| Crystal | Space group | Method | Remark | Result |
|---|---|---|---|---|
| film of F4̄3m CdS(110) on C2/m Ga₂O₃(100), coincidence cell 2 | - | r²SCAN+rVV10 | - | W_sep 0.453 J/m2; closest atomic contact across the interface 2.36 Å; interface dipole barrier 0.233 eV |
| film of F4̄3m CdTe(111)A on P6₃/mmc MoTe₂(0001), coincidence cell 2 | - | r²SCAN+rVV10 | - | W_sep 0.293 J/m2; closest atomic contact across the interface 3.42 Å; interface dipole barrier 0.313 eV |
| F4̄3m ZnTe(110)/Cmcm Ta₃N₅(001) | - | r²SCAN+rVV10 with HSE06 band edges | - | valence band offset ΔEv (positive if lower in Ta₃N₅) 0.254 eV; conduction band offset ΔEc (positive if lower in Ta₃N₅) 0.0525 eV |
| Pnma Sb₂S₃(100)/I4̄2d AgAlTe₂(101) | - | r²SCAN+rVV10 with HSE06 band edges | - | valence band offset ΔEv (positive if lower in AgAlTe₂) -0.683 eV; conduction band offset ΔEc (positive if lower in AgAlTe₂) -0.860 eV |
| Fd3̄m LiGa(111)/Fm3̄m K₂O(111) contact, coincidence cell 3 | - | r²SCAN+rVV10 with HSE06 band edges | this method failed a lab check: a barrier's change between two metals on one substrate | n-SBH 1.30 eV; p-SBH 1.92 eV |
| P6₃/mmc ZrNi₃(101̄0)/P4/nmm BaZrN₂(001) contact | - | r²SCAN+rVV10 with HSE06 band edges | this method failed a lab check: a barrier's change between two metals on one substrate | n-SBH 0.0818 eV; p-SBH 1.90 eV |
| Sn/InAs(110) Schottky contact | - | r²SCAN with HSE06 band edges | this method failed a lab check: a barrier's change between two contacts on one III–V crystal; this method failed a lab check: a barrier's change between two nitrides or other such compounds on Si or Ge | n-SBH -0.393 eV; p-SBH 0.643 eV |
| film of Pca2₁ Bi₂MoO₆(110) on F4̄3m ZnSe(100), coincidence cell 2 | - | r²SCAN+rVV10 | - | W_sep 0.636 J/m2; closest atomic contact across the interface 2.09 Å; interface dipole barrier -0.905 eV |
| film of Pm3̄m Pd₃Sn(111) on P3̄m1 SrMg₂Bi₂(0001) | - | r²SCAN+rVV10 | this method failed a lab check: work of separation | W_sep 1.50 J/m2 |
| film of Fm3̄m Au(111) on C2/c BiVO₄(110) | - | r²SCAN+rVV10 | this method failed a lab check: work of separation | W_sep 0.620 J/m2 |
| Pm-3m ThTe(110) on Fm-3m MgO(100) | - | r²SCAN+rVV10 | - | closest atomic contact across the interface 2.43 Å; interface dipole barrier 0.966 eV |
| R-3c Ga2O3(0001) on P63/mmc Li3As(0001) | - | r²SCAN+rVV10 with HSE06 band edges | - | valence band offset ΔEv (positive if lower in Li₃As) -3.21 eV; conduction band offset ΔEc (positive if lower in Li₃As) 0.340 eV |
| film of Pnma GeSe(001) on I4̄2m Cu₂CdSnTe₄(101) | - | r²SCAN+rVV10 | - | W_sep 0.401 J/m2; closest atomic contact across the interface 2.75 Å; interface dipole barrier -0.228 eV |
| Lu3Mo on amorphous ZrO2 | - | r²SCAN with HSE06 band edges | a learned potential made the glass; doubtful | p-SBH 4.30 eV |
| Pnma GeS(100) on C2/c Ba2ZnO3(001) | - | r²SCAN+rVV10 with HSE06 band edges | - | valence band offset ΔEv (positive if lower in Ba₂ZnO₃) 1.92 eV; conduction band offset ΔEc (positive if lower in Ba₂ZnO₃) -0.865 eV |
| film of Fm3̄m Pt(110) on F4̄3m VFeSb(110) | - | r²SCAN+rVV10 | - | closest atomic contact across the interface 2.47 Å; interface dipole barrier 1.09 eV |
| F-43m GaP(110) on C2/m SrBi2O4(100) | - | r²SCAN+rVV10 | - | W_sep 0.371 J/m2; closest atomic contact across the interface 1.89 Å; interface dipole barrier 1.38 eV |
| orthorhombic titanium silicide Ti₅Si₄ | Pnma | DFT (r2SCAN) | - | mean atomic volume 15.1 Å³ per atom |
| SrAu2 | P6/mmm | DFT (r2SCAN) | - | total magnetic moment per atom 0.00 μB per atom |
| P4̄m2 CdZnTe₂(100) [zincblende (110)]/F4̄3m ZnSe(110) | - | r²SCAN+rVV10 with HSE06 band edges | - | valence band offset ΔEv (positive if lower in ZnSe) 0.636 eV; conduction band offset ΔEc (positive if lower in ZnSe) -0.176 eV |
| Pca21 ZrO2(110) on Pm-3m BaSnO3(110) | - | r²SCAN+rVV10 | - | W_sep 2.14 J/m2; closest atomic contact across the interface 2.00 Å; interface dipole barrier -0.588 eV |
| P3̄m1 Ge₂As₂Te₅(0001)/P6₃/mmc WS₂(0001) | - | r²SCAN+rVV10 with HSE06 band edges | - | valence band offset ΔEv (positive if lower in WS₂) 0.482 eV; conduction band offset ΔEc (positive if lower in WS₂) -0.570 eV |
| P3̄m1 Sb₂Te(0001)/P6₃/m Sr₃GaN₃(0001) contact | - | r²SCAN+rVV10 with HSE06 band edges | this method failed a lab check: a barrier's change between two metals on one substrate | n-SBH 0.743 eV; p-SBH 0.678 eV |
| Fm-3m TiN(100) on P42/mnm CrO2(110) | - | r²SCAN+rVV10 | - | W_sep 2.88 J/m2; closest atomic contact across the interface 1.77 Å; junction contact potential -3.19 eV |